Calculated properties

ordered InAs$_{0.5}$Sb$_{0.5}$(11$\bar{2}$0) surface in R3m, no. 160, 6.7 Å thick / PBE+D3(BJ) (remark: doubtful: it includes the strain energy of another functional's geometry) / specific surface energy 0.57 J m-2
AuPd(110) surface in Pm$\bar{3}$m, no. 221, 9.1 Å thick / DFT (LDA) (remark: doubtful: it includes the strain energy of another functional's geometry) / specific surface energy 1.83 J m-2
ordered ZnSe$_{0.5}$Te$_{0.5}$(11$\bar{2}$0) surface in P3m1, no. 156, 8.3 Å thick / PW91 (remark: doubtful: it includes the strain energy of another functional's geometry) / specific surface energy 0.24 J m-2
TiZrSr$_{2}$O$_{6}$(100) surface in I4/m, no. 87, 8.5 Å thick / DFT-PBE / specific surface energy 0.97 J m-2
Al2AsSb in P3m1, (11-20) surface, 8.4 Å film / PET-MAD-S 1.6 (machine-learned potential) / specific surface energy 0.59 J m-2
α-cristobalite silicon(IV) oxide(100) surface in P4$_{1}$2$_{1}$2, no. 92, 7.6 Å thick / DFT-PBE / specific surface energy 0.53 J m-2 [measured: SiO2 (amorphous): mean surface energy 0.259 J/m² (296 K, surface in air, HF solution calorimetry)]
ordered Ta$_{0.5}$Nb$_{0.5}$P(100) surface in Imm2, no. 44, 6.7 Å thick / DFT-PBE / specific surface energy 2.61 J m-2
AlInO$_{3}$(11$\bar{2}$0) surface in R3c, no. 161, 5.2 Å thick / DFT-PBEsol / specific surface energy 1.31 J m-2
(001)-oriented NbHfO₄ surface in I4₁/a, 7.8 Å thick film / CHGNet 0.3.0 (machine-learned potential) / specific surface energy 0.55 J m-2
TiNiSi in F-43m, (110) surface, 5.9 Å film / DFT-PBE (remark: doubtful: it includes the strain energy of another functional's geometry) / specific surface energy 2.37 J m-2
CuY(110) surface in Pm$\bar{3}$m, no. 221, 7.4 Å thick / MACE-MPA-0 (machine-learned potential) / specific surface energy 0.98 J m-2
fcc La in Fm-3m, (001) surface, 15.4 Å film / DFT-PBEsol / specific surface energy 0.82 J m-2
Nb$_{3}$Te$_{4}$(0001) surface in P6$_{3}$/m, no. 176, 5.5 Å thick / optB88-vdW (remark: doubtful: it includes the strain energy of another functional's geometry) / specific surface energy 0.78 J m-2
thortveitite-type indium digermanate(110) surface in C2/m, no. 12, 5.3 Å thick / DFT-PBE / specific surface energy 0.80 J m-2
ordered W$_{0.5}$Mo$_{0.5}$(001) surface in Imma, no. 74, 13.3 Å thick / DFT (r2SCAN) / specific surface energy 3.25 J m-2
Zn$_{2}$Cd$_{2}$MgTe$_{5}$(11$\bar{2}$0) surface in R3m, no. 160, 8.9 Å thick / r2SCAN+D3(BJ) (remark: doubtful: it includes the strain energy of another functional's geometry) / specific surface energy 0.38 J m-2